| crystal | symmetry | case | method | result |
|---|---|---|---|---|
| In2PAs | R3m | (11-20) surface, 4.3 Å film | PW91 | IP 5.3 eV |
| TiSn2O6 | C2, #5 | - | DFT-r2SCAN | D_calc 5.521 g/cc; avg. NN distance rNN 1.917 Å; a-axis lattice constant 10.06 Å; b-axis lattice constant 4.004 Å; cell length c 6.143 Å; angle between the a and c axes of the conventional cell 112.0 deg |